Formula; System; Theory; Remark; Result
subsurface S_i beneath Ni/Si-terminated NiSi(010); lattice setting b < a < c, 1.7 × 10¹⁴ S atoms/cm², most stable site at depth 2.15–4.3 Å; r²SCAN+rVV10 on rescaled rev-vdW-DF2 geometries; "the same calculation in rev-vdW-DF2 missed its lab check on pure metals; metastable, as a structure with a displaced host atom lies over 1 eV lower"; "absorption energy (S taken from gaseous H2S minus H2, negative if exothermic) 3.52 eV; energy relative to S on the surface 5.54 eV"
subsurface N_i beneath Si/Ti-terminated Ti5Si3(0001); N areal density 2.1 nm⁻², energetically preferred site between 2.15 and 4.3 Å deep; BEEF-vdW on rescaled rev-vdW-DF2 geometries; the same calculation in rev-vdW-DF2 missed its lab check on pure metals; "absorption energy (N taken from gaseous NH3 minus 3/2 H2, negative if exothermic) -2.97 eV; energy relative to N on the surface -1.46 eV"